First-principles data

ωB97X-D3(BJ) run on gas-phase reaction MoOF4 + Si(OSiH3)3 → MoF4 + Si(O)(OSiH3)3, second reactant: a molecular model of an E′ centre, which is a threefold Si with an unpaired electron; surface modeled: silica finished: Hirshfeld partial charge on the Mo atom of the first product = 1.01 e, Si-O distance (new bond, second product) = 1.67 Å, Mayer bond order (MBO) of the newly formed Si–O bond in the second product = 1.19, net charge on the second product's reaction-site silicon from Hirshfeld population analysis = 0.61 e